Calculated properties

## thorium monophosphide (100) (Fm-3m)/PtSn₂(111) (Fm-3m) junction
r2SCAN+rVV10 results
ideal work of separation (W_sep): 1.34 J/m2
shortest nearest-neighbour distance across the interface: 2.69 Å
ΔΦ (film relative to the substrate): -1.41 eV

## aluminum(100) (Fm-3m) contact to alumina(100) (C2/m)
r2SCAN+rVV10 with HSE06 band edges results
remark: this method failed a lab check: a barrier's change between two metals on one substrate
ΦBn: 2.27 eV
ΦBp: 4.37 eV
measured: Al on Al2O3: Schottky barrier for electrons 1.92 eV (film, glow-discharge-grown oxide in Al-Al2O3-Al junction, higher-barrier interface, photoemission)